| crystal | symmetry | case | method | result |
|---|---|---|---|---|
| Ga1 In3 S2 Se2 | P3m1 | neutral V_In defect (site 2 of 6), 48-atom cell | HSE06+D3(BJ) | theoretical max. energy gap near EF 0.892 eV; theoretical electronic gap between occupied and empty levels 0.000 eV; maximum spin magnetic moment on a single atom 0.254 μ_B |
| Sc1 W1 | P4/nmm | - | SG4 | near-Fermi-level density of states (DOS, window half-width ≈ 0.2 eV) 0.842 states/eV per atom; mean carrier speed at the Fermi energy 3.144 10⁵ m/s |
| Ag2 Hg1 S2 Sn1 Te2 | C2 | Se_S defect, 1 in 8 | hybrid DFT (HSE06) | theoretical max. energy gap near EF 0.575 eV; theoretical electronic gap between occupied and empty levels 0.575 eV |
| Co3 N1 Pd1 | Pm3̄m | neutral V_N defect, 40-atom cell | DFT (PBEsol) | near-Fermi-level density of states (DOS, window half-width ≈ 0.4 eV) 1.095 states/eV per atom; electron spin polarization in an energy window around EF -60.91 %; net magnetic moment of the simulation cell (spin only) 40.8 μ_B; maximum spin magnetic moment on a single atom 1.807 μ_B |